Crystal  Symmetry  Method  Energy at which direct absorption first reaches 1 per micrometre [eV]  Theoretical E_onset − Eg [eV]  Energy at which direct absorption first reaches 10 per micrometre [eV]  Absorption coefficient at 589 nm from direct transitions [per μm]  Ideal solar cell efficiency for a 0.5 μm thick absorber with direct absorption only [%]
TlCsSeO4  I-4, no. 82  r2SCAN+rVV10 shifted to the HSE06 gap  5.32  0.04  5.32  0.00  0.0